* gaseous W(CO)4(NMe3)⁻, doublet, anion of: tetracarbonyl(trimethylamine)tungsten: ωB97X-D3(BJ) ∠(C–W–N)_max 177 deg